Simulation summary

orthorhombic VMoGe<sub>4</sub> in #67 was studied in DFT-PBEsol, where its E<sub>form</sub> equals -0.2 eV per atom.